Calculated properties

the gas-phase reaction Ru(C6H6) + Si(OH)(NH2)3 → RuH(OSi(NH2)3)(C6H6) (second reactant: a molecular model of a silanol on nitride; surface modeled: silicon nitride) was studied in ωB97X-D3(BJ) (remark: the new group bends back onto the metal, which a surface may not allow), where its H-O Mayer bond order (broken bond, in the product) equals 0.00 and its Ru-O Mayer bond order (new bond in the product) equals 0.53.